Simulation summary

Experimentally, Al2O3 (amorphous) has an electron affinity of 3 eV. With PBE0@PBE, we obtain for the (11-20) facet of aluminum(III) oxide [R-3] (4.8 Å thick) an EA of 2.72 eV.
Calculations on the (10-10) facet of 2H-aluminum monophosphide (16.7 Å thick) with DFT (PBEsol) yield a γ_surf of 0.87 J m⁻².